Simulation summary

r2SCAN+rVV10 gives W3Al2 (space group P4/mbm, no. 127) a density of states N(E) averaged over approximately EF ± 0.2 eV of 0.615 states/eV per atom.
PBEsol gives SrCo2Sn2 (space group I4/mmm, no. 139) a density of states N(E) averaged over approximately EF ± 0.2 eV of 0.761 states/eV per atom, a modulus of rigidity (Hill average) of 34.78 GPa, a Hill-averaged Young's modulus of 90.91 GPa, a C11 of 124.6 GPa, a C12 of 48.39 GPa and a C13 of 62.47 GPa.
MS-B86bl gives CoNiAgIr (space group Pmm2, no. 25) a density of states N(E) averaged over approximately EF ± 0.2 eV of 0.998 states/eV per atom, a mean magnitude of the group velocity on the Fermi surface of 2.767 10⁵ m/s, a spin polarisation of the electronic states near the Fermi level of -37.63 % and a largest on-site spin moment of 1.993 μ_B.
WC gives Zr4NiCu (space group I422, no. 97) a density of states N(E) averaged over approximately EF ± 0.2 eV of 1.099 states/eV per atom.
HSE06 gives Ru2Pt (space group P-6m2) a density of states N(E) averaged over approximately EF ± 0.2 eV of 0.770 states/eV per atom.
r2SCAN predicts that Mo3PtGeSi3 (space group P4mm, no. 99) has a density of states N(E) averaged over approximately EF ± 0.2 eV of 0.677 states/eV per atom.
HSE06 gives L12 VPd3 (ε = +2.25% along [111], all other strain components zero) (remark: not the ground state) a density of states N(E) averaged over approximately EF ± 0.2 eV of 0.709 states/eV per atom, a spin polarisation of the electronic states near the Fermi level of 31.48 % and a largest on-site spin moment of 2.253 μ_B.
OFR2 gives Mo5Ru (space group P4/mmm, no. 123) a density of states N(E) averaged over approximately EF ± 0.2 eV of 1.034 states/eV per atom.
PBEsol gives RhIn2 (space group P4/mmm) (remark: doubtful) a density of states N(E) averaged over approximately EF ± 0.2 eV of 0.485 states/eV per atom.
BEEF-vdW predicts that Pb3GeO (space group Imma) (remark: doubtful) has a density of states N(E) averaged over approximately EF ± 0.2 eV of 0.273 states/eV per atom.
LDA predicts that Pd2AuZn3 (space group P4/mmm, no. 123) has a density of states N(E) averaged over approximately EF ± 0.2 eV of 0.267 states/eV per atom.
LDA gives beta-AuSe (uniaxial strain ∥ [001]: +1.5%) a density of states N(E) averaged over approximately EF ± 0.2 eV of 0.093 states/eV per atom.
PBEsol predicts that Ga4AlN4Sb (space group R3m) has a density of states N(E) averaged over approximately EF ± 0.2 eV of 0.112 states/eV per atom.
LDA predicts that Rh2CuAl3 (space group P-3m1, no. 164) has a density of states N(E) averaged over approximately EF ± 0.2 eV of 0.454 states/eV per atom.
PBEsol predicts that Hf3Sc2Zn (space group P4/mmm, no. 123) has a density of states N(E) averaged over approximately EF ± 0.2 eV of 1.110 states/eV per atom, a modulus of rigidity (Hill average) of 41.83 GPa, a Hill-averaged Young's modulus of 108.6 GPa, a C11 of 139.5 GPa, a C12 of 55.77 GPa and a C13 of 73.68 GPa.
PBEsol+D3(BJ) predicts that Mg3ZnN (space group Pm-3m, no. 221) has a density of states N(E) averaged over approximately EF ± 0.2 eV of 0.328 states/eV per atom.
LDA predicts that TaAgPtPd (space group I-4m2) has a density of states N(E) averaged over approximately EF ± 0.2 eV of 0.815 states/eV per atom and a mean magnitude of the group velocity on the Fermi surface of 2.713 10⁵ m/s.
r2SCAN gives BaNbRhAs2 (space group I-4m2, no. 119) a density of states N(E) averaged over approximately EF ± 0.2 eV of 0.735 states/eV per atom, an isotropically averaged Drude plasma energy of 1.904 eV, an intraband plasma frequency ωp (E ∥ ab) of 2.133 eV, a c-axis unscreened plasma energy of 1.331 eV, a directionally averaged resistivity–mean free path product of 34.36 10⁻¹⁶ Ω m² and a basal-plane resistivity scaling figure of merit (ρ0λ) of 28.63 10⁻¹⁶ Ω m².
r2SCAN gives CaBi (space group P63/mmc, no. 194) ((0001) biaxial strain, ε = -0.8%) a density of states N(E) averaged over approximately EF ± 0.2 eV of 0.334 states/eV per atom, a mean magnitude of the group velocity on the Fermi surface of 7.932 10⁵ m/s and an average in-plane stress (σxx + σyy)/2 (tensile > 0) of -0.696 GPa.
LDA predicts that HgGa4P4Te (space group R3m, no. 160) has a density of states N(E) averaged over approximately EF ± 0.2 eV of 0.080 states/eV per atom.
OFR2 gives HfTaGaC (space group P-3m1) (+1% biaxial strain in the (11-20) plane, other dimensions held) a density of states N(E) averaged over approximately EF ± 0.2 eV of 0.290 states/eV per atom.
rev-vdW-DF2 predicts that WTaSi2C4 (space group P3m1, no. 156) has a density of states N(E) averaged over approximately EF ± 0.2 eV of 0.335 states/eV per atom.
PBEsol gives ScAu2Sb (space group P4/mmm, no. 123) a density of states N(E) averaged over approximately EF ± 0.2 eV of 0.440 states/eV per atom, a mean magnitude of the group velocity on the Fermi surface of 6.136 10⁵ m/s, a modulus of rigidity (Hill average) of 28.67 GPa, a Hill-averaged Young's modulus of 79.40 GPa, a C11 of 147.8 GPa and a C12 of 99.51 GPa.
WC gives Al2RuCu (space group Fm-3m, no. 225) a density of states N(E) averaged over approximately EF ± 0.2 eV of 0.399 states/eV per atom and a mean magnitude of the group velocity on the Fermi surface of 6.896 10⁵ m/s.
HSE06 gives Pt2PdGa (space group P4/mmm) a density of states N(E) averaged over approximately EF ± 0.2 eV of 0.364 states/eV per atom, a mean magnitude of the group velocity on the Fermi surface of 8.352 10⁵ m/s, a modulus of rigidity (Hill average) of 58.13 GPa, a Hill-averaged Young's modulus of 159.3 GPa, a C11 of 306.4 GPa and a C12 of 124.7 GPa.
r2SCAN predicts that CaRu2SiGe (space group I4mm) has a density of states N(E) averaged over approximately EF ± 0.2 eV of 0.350 states/eV per atom, an isotropically averaged Drude plasma energy of 2.977 eV, an intraband plasma frequency ωp (E ∥ ab) of 3.329 eV, a c-axis unscreened plasma energy of 2.102 eV, a directionally averaged resistivity–mean free path product of 24.55 10⁻¹⁶ Ω m² and a basal-plane resistivity scaling figure of merit (ρ0λ) of 20.26 10⁻¹⁶ Ω m².
WC gives MnFeIn2 (space group Fm-3m, no. 225) a density of states N(E) averaged over approximately EF ± 0.2 eV of 1.111 states/eV per atom, a mean magnitude of the group velocity on the Fermi surface of 2.937 10⁵ m/s, a spin polarisation of the electronic states near the Fermi level of -67.19 % and a largest on-site spin moment of 3.301 μ_B.
HISS predicts that Ca2ZnGa3Al4 (space group P-4m2) has a density of states N(E) averaged over approximately EF ± 0.2 eV of 0.145 states/eV per atom.
r2SCAN predicts that TaNbCr4 (space group F-43m) (on the lattice of HfNbCr4) has a density of states N(E) averaged over approximately EF ± 0.2 eV of 0.941 states/eV per atom.
LDA predicts that CaRuCuSi2 (space group I-4m2, no. 119) has a density of states N(E) averaged over approximately EF ± 0.2 eV of 0.539 states/eV per atom.
r2SCAN+SOC predicts that Hf4PtPd (space group P4/mmm, no. 123) (ε = +2.4% along [001], all other strain components zero) has a density of states N(E) averaged over approximately EF ± 0.2 eV of 0.584 states/eV per atom and a σ_uniaxial (tensile > 0) of 3.894 GPa.
BEEF-vdW gives ScPt2Cd (space group I-4m2, no. 119) a density of states N(E) averaged over approximately EF ± 0.2 eV of 0.382 states/eV per atom and a mean magnitude of the group velocity on the Fermi surface of 5.378 10⁵ m/s.